Ho₀.₆Ta₀.₄O₁.₉ in contact with GaN was studied in DFT-r2SCAN (remark: a learned potential made the glass), where its gate dielectric density equals 8.326 g cm⁻³ and its insulator ε_∞ equals 3.987. Within r²SCAN with HSE06 band edges, VPd2 on SiGe(110) (remark: this method failed its lab check) is found to have an electron Schottky barrier of 0.77 eV and a hole Schottky barrier of 0.26 eV. Within r²SCAN+rVV10, a β-Ta₂N(101̄0)/cubic ZrN(100) junction is found to have a work of separation W_sep of 2.84 J/m², a minimum interfacial distance of 2.20 Å and a contact potential difference of 2.14 eV. Within r²SCAN+rVV10 with HSE06 band edges, a TaN(101̄1) (P6̄2m)/cubic HfO₂(110) Schottky contact (remark: this method failed a lab check: a barrier's change between two metals on one substrate) is found to have an electron Schottky barrier of 1.55 eV and a hole Schottky barrier of 3.88 eV. In(101) on SrHfO3(001) (orthorhombic perovskite structure) was studied in r²SCAN+rVV10, where its interfacial spacing d equals 2.35 Å. a hexagonal YCu₅(101̄0)/cubic BaO(100) junction was studied in r²SCAN+rVV10 (remark: this method failed a lab check: work of separation), where its work of separation W_sep equals 1.16 J/m². Within r²SCAN+rVV10, a cubic SrS(100)/rhombohedral Tl₂O(0001) junction is found to have a work of separation W_sep of 0.36 J/m², a minimum interfacial distance of 3.66 Å and an interface dipole Δ of -0.25 eV. an orthorhombic TiGe₂(010)/orthorhombic Si₂N₂O(010) junction was studied in r²SCAN+rVV10, where its minimum interfacial distance equals 2.01 Å and its interface dipole Δ equals -0.72 eV. Ir(111) on Hf-ended SrHfO3(101) (orthorhombic perovskite structure) was studied in r²SCAN+rVV10 with HSE06 band edges, where its electron Schottky barrier equals 3.14 eV. Within r²SCAN+rVV10, an orthorhombic PdSi(011)/cubic CdS(110) junction is found to have a minimum interfacial distance of 2.14 Å and an interface dipole Δ of 0.06 eV. the CoZn₁₃/diamond(100) interface was studied in DFT-r2SCAN, where its specific interfacial energy equals 4.14 J/m². the Ni₂In/Ge(100) interface was studied in r²SCAN with HSE06 band edges (remark: this method failed its lab check), where its electron Schottky barrier equals 0.61 eV and its hole Schottky barrier equals 0.04 eV. Within r²SCAN+rVV10 with HSE06 band edges, P63/mmc Ru(0001) on Cmcm AgCuS(001) (remark: this method failed a lab check: a barrier's change between two metals on one substrate) is found to have an electron Schottky barrier of 0.74 eV and a hole Schottky barrier of 0.39 eV. the zinc-blende AlSb(110)/tetragonal CuGaTe₂(110) heterojunction was studied in r²SCAN+rVV10 with HSE06 band edges, where its valence band offset of the film with respect to the substrate equals 0.04 eV. Within r²SCAN+rVV10, a rhombohedral Al₂O₃(0001)/hexagonal WN(0001) junction (remark: an idealized interface; this method failed its lab check) is found to have an inverse interface capacitance 1/C_i (ions relaxed) of -2.7 m²/F and a relaxed-ion EOT penalty of -0.9 Å. Within r²SCAN+rVV10, a rhombohedral Ni₃C(011̄2)/orthorhombic GeSe(100) junction (remark: this method failed a lab check: work of separation) is found to have a work of separation W_sep of 2.46 J/m². a tetragonal LaOF(001)/hexagonal MoN(101̄0) junction was studied in r²SCAN+rVV10 (remark: an idealized interface; this method failed its lab check), where its inverse interfacial capacitance density in the optical limit equals 1.1 m²/F and its excess equivalent oxide thickness Δt_eq at fixed ionic positions equals 0.4 Å. S impurity on the Si site at the Al(001)/Si(001) interface (1.69×10¹⁴ atoms/cm²) was studied in DFT-HSE06 (remark: the contact is strongly strained; the reference site may not be converged; a lone dopant may differ; an idealized interface; the same calculation in r2SCAN failed its lab check), where its segregation energy relative to bulk silicon equals -2.75 eV. Within HSE06 + spin-orbit coupling, AlAs0.625P0.375/In0.625Ga0.375P on GaAs(110) is found to have a conduction band offset of the second layer with respect to the first layer of 0.059 eV, a valence band offset of the first layer with respect to the second layer of -0.285 eV, a calculated band gap of the first layer of 1.986 eV and a calculated band gap of the second layer of 1.761 eV. a monoclinic Y₂SiO₅(111̄)/tetragonal TmOI(001) junction was studied in r²SCAN+rVV10, where its work of separation W_sep equals 0.31 J/m², its minimum interfacial distance equals 3.11 Å and its interface dipole Δ equals 0.14 eV. Within r²SCAN+rVV10 with HSE06 band edges, the rhombohedral InF₃(101̄4)/cubic CdSe(110) heterojunction is found to have a valence band offset of the film with respect to the substrate of -4.73 eV and a conduction band offset of the film with respect to the substrate of 0.32 eV. In_Si at the NiSi(212)/Si(001) interface (0.56×10¹⁴ atoms/cm²) was studied in DFT-r2SCAN (remark: an idealized interface; this method failed its lab check), where its electron Schottky barrier height shift, doped minus undoped equals -0.02 eV. the Ir₂P/BeTe(001) interface was studied in DFT-r2SCAN, where its specific interfacial energy equals 0.59 J/m². Within DFT-r2SCAN, crystalline Ta₃NbC₄ deposited on ZrO₂, with 4.5 O/nm² at the interface (remark: a learned potential made the glass; this method failed its lab check) is found to have a WF_eff of 3.707 eV.